DFT results

crystal & symmetry & functional & remark & net spin moment [μ_B/atom] & measured \\
\hline
Pb$_2$Rh$_3$Sb & Cmcm, No. 63 & DFT-r2SCAN & - & 0.00 & - \\
HgRb$_6$Se$_4$ & P6$_3$mc, No. 186 & r2SCAN+rVV10 & - & 0.00 & - \\
RuYCaSrO$_6$ & Pc, No. 7 & DFT-r2SCAN & - & 0.00 & - \\
Be$_{16}$Ge$_{15}$CAs$_{32}$ & P$\bar{4}$, No. 81 & r2SCANh & - & 0.00 & - \\
NaCl-type strontium monoselenide & - & r2SCAN+rVV10 & - & 0.00 & - \\
BeCd$_4$Te$_5$ & I$\bar{4}$, No. 82 & r2SCAN+rVV10 & - & 0.00 & - \\
A15 PdTi$_3$ & - & DFT-r2SCAN & the magnetic order is undecided & 0.13 & - \\
Y$_4$Te$_2$Se & R$\bar{3}$m, No. 166 & DFT-r2SCAN & the magnetic order is undecided & 0.19 & - \\
Zn$_{26}$CdO$_{27}$ & F$\bar{4}$3m, No. 216 & DFT-HSE06 & - & 0.00 & - \\
RuNi$_3$La$_4$ & Pmm2, No. 25 & DFT-r2SCAN & - & 0.00 & - \\
Mg$_3$NF$_3$ & Pmmm, No. 47 & DFT-HSE06 & - & 0.00 & - \\
MgGa2Te2Se2 & C2 & HSEsol & - & 0.00 & - \\
SnAg$_5$Mg$_2$ & P4/mmm, No. 123 & r2SCAN+rVV10 & - & 0.00 & - \\
lutetium orthoaluminate & Pnma, No. 62 & PBE0 & - & 0.00 & - \\
Pt3Be2Zn & P4/mmm & DFT-r2SCAN & - & 0.00 & - \\
BiY$_5$Te$_5$ & Cm, No. 8 & r2SCAN+rVV10 & - & 0.00 & - \\
VCu$_7$Y$_{24}$O$_{48}$ & P1, No. 1 & r2SCAN+U & the magnetic order is undecided & 0.00 & - \\
1T-titanium(IV) telluride & - & optB86b-vdW & - & 0.00 & - \\
La$_5$CaSe$_8$ & I$\bar{4}$, No. 82 & r2SCAN+rVV10 & - & 0.00 & - \\
Pt$_3$Ca$_2$O$_8$ & R$\bar{3}$m, No. 166 & r2SCAN+rVV10 & - & 0.00 & - \\
CsCuHfTe3 & P21/m & r2SCAN+rVV10 & - & 0.00 & - \\
Ga$_2$PbTe$_2$Se$_2$ & Cccm, No. 66 & HSEsol & - & 0.00 & - \\
NbTi$_5$C$_3$ & C2/m, No. 12 & DFT-r2SCAN & - & 0.02 & - \\
C15 ZrZn2 & Fd-3m & DFT-r2SCAN & - & 0.37 & saturation moment per atom = 0.0523 μB (polycrystal, zero field, extrapolated from 2-4 T, magnetization) \\